First-principles data

compound & space group & theory & work function [eV] \\
\hline
(131)-oriented Ag2 Li1 Mg2 surface & Cmcm, no. 63 & r2SCAN & 3.5 \\